First-principles data

crystal & symmetry & method & E_f [eV/atom] \\
\hline
O4 Sn3 Zn1 & Amm2 & PBE+D3(BJ) & -1.27 \\
Ni4 P4 Sr1 Zr1 & C2/m & SevenNet-l3i5 (machine-learned potential) & -0.84 \\